Si(111), with one H on each top Si atom, then modified (added HF: 1.7 per nm²), recoil ejection of H from the surface, kick along the outward normal to the H atom, which has 1 H-Si bond to the surface and is outermost, 1.15 nm² cell at 0 K by r²SCAN+rVV10 on r²SCAN geometries (remark: the same calculation in r2SCAN missed its lab check on differences between elements' cohesive energies) → energy cost of removing a neutral hydrogen atom with all atomic positions fixed 3.91 eV
fluorinated (1$\bar{1}$02) surface of α-Al$_2$O$_3$, with 8.2 terminal and 8.2 bridging F per nm², recoil ejection of AlF3 from the surface, AlF$_3$ kicked as a unit along the outward surface normal, shared ligands included, bound by 3 Al-O and 4 F-Al bonds, Al 1.57 Å below the topmost atom, 1.22 nm² supercell, T = 0 K by HSE06 on r²SCAN geometries (remark: not checked against measurements) → unrelaxed binding energy of AlF$_3$ (cost of removal as a neutral unit, all atoms fixed) 10.85 eV
siloxane-bridged (0001) face of α-quartz SiO$_2$, starting bare, with an added HCl loading of 7.0 per nm², recoil ejection of HCl from the surface, 1.44 nm² cell at 0 K, HCl (no covalent bonds to the surface, Cl highest) kicked as a whole along the outward normal by r2SCAN (remark: not checked against measurements) → unrelaxed binding energy of HCl (cost of removal as a neutral unit, all atoms fixed) 0.26 eV
initially bare amorphous HfO2, then modified (O replaced by 2 F: 7.5 per nm²), recoil ejection of HfF from the surface, kick along the outward normal to the group HfF as a whole, which has 1 Hf-O and 5 Hf-F bonds to the surface and whose Hf lies 2.21 Å below the highest atom, 1.19 nm² cell at 0 K by PBEsol on r²SCAN geometries (remark: not checked against measurements; a learned potential made the glass) → unrelaxed binding energy of HfF (cost of removal as a neutral unit, all atoms fixed) 21.07 eV
initially bare GaAs(110), then modified (added Cl: 8.9 per nm²), recoil ejection of GaCl3 from the surface, kick along the outward normal to the group GaCl3 as a whole, which has 1 Ga-Cl bond to the surface and whose Ga lies 1.78 Å below the highest atom, 1.35 nm² cell at 0 K by r²SCAN+rVV10 on r²SCAN geometries (remark: not checked against measurements) → unrelaxed binding energy of GaCl$_3$ (cost of removal as a neutral unit, all atoms fixed) 1.27 eV
Cl/Al(100) at a coverage of 12.6 atoms/nm², recoil ejection of AlCl from the surface, kick along the outward normal to the group fragment of 1 Al and 1 Cl as a whole with ligands that it shared with its neighbours, which has 4 Al-Al and 1 Cl-Al bonds to the surface and whose Al lies 3.74 Å below the highest atom, 1.27 nm² cell at 0 K by PBEsol on r²SCAN geometries (remark: the same calculation in r2SCAN missed its lab check on differences between elements' cohesive energies) → frozen-atom removal energy (to take neutral fragment of 1 Al and 1 Cl far away with every atom frozen) 3.66 eV
HBr-modified a-InGaZnO$_4$ (3.4 HBr per nm² added to the bare surface), recoil ejection of Br from the surface, 1.16 nm² slab at 0 K, outermost Br launched along the outward normal, 1 bond to substrate In by r²SCAN+rVV10 on r²SCAN geometries (remark: not checked against measurements; a learned potential made the glass) → energy cost of removing a neutral bromine atom with all atomic positions fixed 3.90 eV
Cl/Mo(100) at a coverage of 5.1 atoms/nm², recoil ejection of Cl from the surface, outermost surface Cl, 2-fold coordinated to Mo, kicked straight out along the normal, lateral cell area 0.79 nm², 0 K by r2SCAN (remark: this method missed its lab check on differences between elements' cohesive energies) → energy cost of removing a neutral chlorine atom with all atomic positions fixed 4.64 eV
clean VN(100) surface, recoil ejection of N from the surface, N bonded to 5 V atoms of the slab and 0.09 Å lower than the highest atom, initial velocity along the outward normal, 0.67 nm² supercell, T = 0 K by RPBE on r²SCAN geometries (remark: not checked against measurements) → energy cost of removing a neutral nitrogen atom with all atomic positions fixed 6.67 eV
O/Ru(10$\bar{1}$0) at a coverage of 17.4 atoms/nm², recoil ejection of O from the surface, outermost surface O, 2-fold coordinated to Ru, kicked straight out along the normal, lateral cell area 0.92 nm², 0 K by RPBE on r²SCAN geometries (remark: the same calculation in r2SCAN missed its lab check on differences between elements' cohesive energies) → energy cost of removing a neutral oxygen atom with all atomic positions fixed 5.55 eV
initially bare Ge(100), with buckled dimers (p(2×2)), then modified (added O: 6.3 per nm²), recoil ejection of GeO from the surface, kick along the outward normal to the group GeO as a whole with ligands that it shared with its neighbours, which has 1 Ge-O and 1 O-Ge bonds to the surface and whose Ge is outermost, 1.28 nm² cell at 0 K by HSE06 on r²SCAN geometries (remark: the same calculation in r2SCAN missed its lab check on differences between elements' cohesive energies) → unrelaxed binding energy of GeO (cost of removal as a neutral unit, all atoms fixed) 5.92 eV
MgO(100) with each replaced O exchanged for 2 F, 11.4 per nm², starting from the bare surface, recoil ejection of O from the surface, O bonded to 4 Mg atoms of the slab and 2.09 Å lower than the highest atom, initial velocity along the outward normal, 1.41 nm² supercell, T = 0 K by r²SCAN+rVV10 on r²SCAN geometries (remark: not checked against measurements) → energy cost of removing a neutral oxygen atom with all atomic positions fixed 9.84 eV